Computed values

ωB97M-V//ωB97X-D3(BJ) run on the gas-phase dissociation Ba(OH)⁻ → Ba + OH⁻ (remark: not checked against measurements) finished: ΔE_diss(0 K) = 3.35 eV